Calculated properties

BaMgTe2 (I-42d) was studied in HSEsol, where its theoretical least direct gap equals 2.33 eV and its density equals 4.81 g/cm³.